Crystal  Symmetry  System  Functional  Remark  Workfunction [eV]
Ti3Se  I-4  (110) surface, 14.2 Å film  r2SCAN meta-GGA  -  3.20
LiTaIrAl  F-43m  (110) surface, 19.4 Å film  DFT-LDA  -  3.86
Al2Ca3Si2  Immm  (010) facet, 8.9 Å slab  r2SCAN+rVV10  -  3.41
MnRu5Al4  P4/mmm  (110) surface, 8.4 Å film  DFT (PBEsol)  -  4.82
PtSrBaGe  R3m  (11-20) facet, 4.4 Å slab  r2SCAN meta-GGA  -  2.72
ZnPtSr  P-62m  (10-10) facet, 18.8 Å slab  DFT (PBEsol)  -  2.38
Ga2NiRuCa  I-4m2  (100) facet, 8.3 Å slab  vdW-DF3-opt1  -  4.11
Zn2Ag2Ca  I4/mmm  (100) facet, 8.2 Å slab  r2SCAN meta-GGA  -  3.80
Pd8Te  -  (110) surface slab, thickness ≈ 12 Å, Ni substituted for the outermost Pd  DFT (PBEsol)  -  4.76
Pd3Ca2Sb  P6_3/mmc  (10-10) facet, 9.7 Å slab  r2SCAN+SOC  -  2.90
SnGa2Co2  P-3m1  (0001) facet, 14.6 Å slab  HSE06 hybrid DFT  -  4.65
Sn3PtRh2La3  P-62m  (10-10) facet, 19.4 Å slab  r2SCAN+SOC  -  2.69
Al3ZnSc3Ge2  P-62m  (10-10) facet, 17.6 Å slab  DFT (PBEsol)  -  3.45
AlNi2Ta  -  (110) surface slab, thickness ≈ 13 Å, Co substituted for the outermost Ni  r2SCAN meta-GGA  -  4.53
Ga3NbTi4  I4/mcm  (101) facet, 9.0 Å slab  DFT (PBEsol)  -  3.97
Sc4ZrRh5  P4/mmm  (110) surface, 4.5 Å film  optB88-vdW  -  4.04
InPt2Sr2  C2/c  (100) facet, 19.9 Å slab  AM05  -  1.89
Sn2In3RhLa3  P-62m  (10-10) facet, 6.6 Å slab  r2SCAN+SOC  -  3.46
RhMg2Sr  Cmcm  (001) facet, 8.0 Å slab  HSE06 hybrid DFT  -  3.32
In2Au4MgCa  R-3m  (11-20) facet, 4.8 Å slab  HSE06 hybrid DFT  doubtful  3.68
CoCrAs2  Pmn21  (100) surface, 5.2 Å film  HSEsol  -  4.65
Ga3Nb5  I4/mcm  (101) facet, 4.5 Å slab  r2SCAN meta-GGA  -  4.14
Bi2GaHf6  P-62m  (10-10) facet, 13.1 Å slab  DFT (PBEsol)  -  3.87
Ga3Ta5  -  (100) surface slab, thickness ≈ 10 Å, In substituted for the outermost Ga  r2SCAN meta-GGA  -  4.32
Sn3Nb2  Cmce  (001) facet, 7.1 Å slab  HISS  -  4.29
AgPt5Ca6  -  (010) surface slab, thickness ≈ 7 Å, indexed as {110} in the underlying cubic cell, Sr substituted for the outermost Ca  HSE06 hybrid DFT  doubtful  2.42
Zr5CN4  Immm  (010) facet, 4.6 Å slab  r2SCAN+D3(BJ)-ATM  -  2.44
SnCuCa  P4/nmm  (100) facet, 8.9 Å slab  HSE06 hybrid DFT  -  3.77
Ga4Sc2La  Immm  (001) facet, 8.8 Å slab  HSE06 hybrid DFT  -  3.28
InGaTe  -  (11-20) film, about 8 Å thick  v2-sregTM  -  3.94
PdTa  P4/nmm  (100) facet, 6.6 Å slab  DFT (PBEsol)  -  4.14
PdGeS3  -  Au substituting for Pd in a sheet, 1 in 4  DFT-LDA  doubtful  5.15